Simulation summary

Compound & Symmetry & Method & Result \\
\hline
RbNaHfBr₆ & P3̄1c, trigonal & r2SCAN+rVV10 & average Bader volume of Rb 29.4 Å³; average Bader volume of Na 9.5 Å³; average Bader volume of Hf 12.5 Å³; average Bader volume of Br 42.7 Å³ \\
Zr₂Rh₃Ga₉ & Cmcm, orthorhombic & r2SCAN meta-GGA & average Bader volume of Zr 15.3 Å³; average Bader volume of Rh 18.8 Å³; average Bader volume of Ga 14.7 Å³ \\
KFeUS₃ & Cmcm, orthorhombic & r2SCAN meta-GGA & average Bader volume of K 21.3 Å³; average Bader volume of Fe 12.9 Å³; average Bader volume of U 19.6 Å³; average Bader volume of S 30.3 Å³ \\
Sr₂GeSbAs & P2₁/m, monoclinic & r2SCAN+rVV10 & average Bader volume of Sr 21.3 Å³; average Bader volume of Ge 26.7 Å³; average Bader volume of Sb 49.8 Å³; average Bader volume of As 38.3 Å³ \\
Sr₄LaCo₅O₁₅ & C2, monoclinic & r2SCAN+U & average Bader volume of Sr 15.3 Å³; average Bader volume of La 16.8 Å³; average Bader volume of Co 6.9 Å³; average Bader volume of O 11.6 Å³ \\
Rb₂InTiBr₆ & P2₁/c, monoclinic & r2SCAN+U+rVV10 & average Bader volume of Rb 29.0 Å³; average Bader volume of In 28.9 Å³; average Bader volume of Ti 10.5 Å³; average Bader volume of Br 40.0 Å³ \\
RbNaPbSe₂ & C2/m, monoclinic & r2SCAN+rVV10 & average Bader volume of Rb 31.8 Å³; average Bader volume of Na 9.4 Å³; average Bader volume of Pb 35.1 Å³; average Bader volume of Se 46.2 Å³ \\
Ca2FeAl2Si3O13 & P21/m & r2SCAN+U & average Bader volume of Ca 11.9 Å³; average Bader volume of Fe 8.0 Å³; average Bader volume of Al 3.1 Å³; average Bader volume of Si 2.8 Å³; average Bader volume of O 14.2 Å³ \\
MgHfZr & I4mm, tetragonal & r2SCAN meta-GGA & average Bader volume of Mg 10.6 Å³; average Bader volume of Hf 32.8 Å³; average Bader volume of Zr 25.7 Å³ \\
ZrPtCu & I4mm & r2SCAN meta-GGA & average Bader volume of Zr 12.8 Å³; average Bader volume of Pt 22.2 Å³; average Bader volume of Cu 14.4 Å³ \\
LiSrPuCl₆ & P3̄1c, trigonal & r2SCAN+U & average Bader volume of Li 3.8 Å³; average Bader volume of Sr 19.4 Å³; average Bader volume of Pu 20.5 Å³; average Bader volume of Cl 34.5 Å³ \\
KZnPuSe₃ & Cmcm, orthorhombic & r2SCAN+rVV10 & average Bader volume of K 21.7 Å³; average Bader volume of Zn 14.3 Å³; average Bader volume of Pu 21.2 Å³; average Bader volume of Se 36.4 Å³ \\
C₂₅H₃₀Cl₂FeN₆O₈ & P1, triclinic & r2SCAN+rVV10 & average Bader volume of N 12.5 Å³; average Bader volume of H 6.3 Å³; average Bader volume of Fe 7.8 Å³; average Bader volume of C 9.8 Å³; average Bader volume of O 17.2 Å³; average Bader volume of Cl 5.4 Å³ \\
Li₄Ni₅Co₃O₁₆ & Cm, monoclinic & r2SCAN+U & average Bader volume of Li 2.8 Å³; average Bader volume of Ni 7.6 Å³; average Bader volume of Co 6.7 Å³; average Bader volume of O 11.5 Å³ \\
Ni₂Ru₂Ir & P2₁/m, monoclinic & r2SCAN meta-GGA & average Bader volume of Ni 10.3 Å³; average Bader volume of Ru 13.3 Å³; average Bader volume of Ir 15.4 Å³ \\
KSr₂Nb₃O₉ & P3̄m1, trigonal & r2SCAN meta-GGA & average Bader volume of K 15.9 Å³; average Bader volume of Sr 16.4 Å³; average Bader volume of Nb 9.5 Å³; average Bader volume of O 13.1 Å³ \\